r2SCAN+rVV10 gives tetragonal Ag2HgCd2 (space group I4/mmm) a spin polarization of the current (negative for minority spin) of 0.00 %, an RMS Fermi velocity vF,rms of 14.23 10⁵ m/s, a ħω_p (minimum over directions) of 7.99 eV, a ρ0λ of 11.1 10⁻¹⁶ Ω m², a ρλ along the best axis of 11.0 10⁻¹⁶ Ω m² and a highest ρλ among the transport axes of 11.5 10⁻¹⁶ Ω m².